Calculated properties

[HSE06] hexagonal MgLaCu in P-62m, neutral La-site vacancy (V_La), 27-atom host supercell, chemical potentials taken from the elemental phases (remark: doubtful: it includes the strain energy of another functional's geometry): formation energy = 2.29 eV
[r²SCAN+SOC] rhombohedral ordered YSc₀.₇₅In₀.₂₅N₂ in R3m, neutral interstitial Cu atom (Cuᵢ), 48-atom host supercell, chemical potentials taken from the elemental phases (remark: doubtful: it includes the strain energy of another functional's geometry): formation energy = 4.06 eV
[HSE06] tetragonal Ti₁₂ZnGa₃ in P4/mmm, neutral Ti-site vacancy (V_Ti) (site 2 of 5), 32-atom host supercell, chemical potentials taken from the elemental phases (remark: doubtful: it includes the strain energy of another functional's geometry): formation energy = 1.75 eV
[OFR2] cubic ScTaRuIr in F-43m, neutral Ta-site vacancy (V_Ta), 32-atom host supercell, chemical potentials taken from the elemental phases (remark: doubtful: it includes the strain energy of another functional's geometry): formation energy = 0.96 eV